[HISS] a Ga vacancy near the interface of Si3N4 on the polar faces of Al0.25Ga0.75N, 5.8 Å into the Al0.25Ga0.75N from interface 1, the metal face, (0001), of Al0.25Ga0.75N against Si3N4, at a site bonded to 4 N (remark: one site in one model; the same calculation in HSE06 missed its lab check): transition level above valence band of Al0.25Ga0.75N (0/-1) = 1.88 eV, transition level above valence band of Al0.25Ga0.75N (-1/-2) = 2.47 eV, transition level above valence band of Al0.25Ga0.75N (-2/-3) = 2.96 eV